At the r²SCAN level, the point defect Hg(Ag) (site 2 of 2) in monoclinic Sc₃PdAg₃O₈ in #12 (1 in 6) shows an energy of substitution of 0.40 eV.